r2SCAN+rVV10 predicts that Bi2SbSe4 (C2/m) has a shear modulus G of 10 GPa and a Young's modulus of 27 GPa.
r2SCAN meta-GGA gives the yttrium hafnium nitride Y10Hf13N24 (P-3m1) a theoretical density of 9.81 g cm⁻³, an energy above the convex hull of competing phases of 31 meV/atom, a cohesive energy per atom of 7.03 eV atom⁻¹ and a N(E_F) of 0.19 per eV per atom.
HSE06, as a correction to r2SCAN+rVV10 gives the (001) face of TaIBr3 (C2/m) (against: TiO2) a HSE06 ionisation potential (IP) of 6.51 eV and an electron affinity (EA) from the HSE06 hybrid functional of 4.71 eV.
RPA, on RPBE's structures predicts that the (0001) surface of Zr7C3Te6 (P-31m) (sites: 2) has a RPA adsorption energy of CO of -1.20 eV.
r2SCAN+rVV10 gives the potassium mercury tin sulfide K2HgSnS4 (I-42m) an area-averaged γ of the equilibrium crystal shape (ECS) of 0.40 J/m², a surface area fraction of the dominant form on the equilibrium crystal shape of 41 %, a flatness of the Wulff polyhedron of 1, an elongation of the equilibrium morphology of 1.76, a particle sphericity from the Wulff construction of 0.90 and an E_f of a 5 nm nanoparticle of -0.817 eV atom⁻¹.
r2SCAN meta-GGA predicts that Sn3Be2Se3S3Cl4 (P2/m) has a ΔE_f of -0.9 eV atom⁻¹.
r2SCAN+rVV10 gives 1T'-TaTe2 (C2/m) a shear modulus G of 26 GPa and a Young's modulus of 65 GPa.
r2SCAN meta-GGA gives a neutral O vacancy defect in PbB2O4 (R3c) (O-rich chemical potentials) an E_f of 5.5 eV.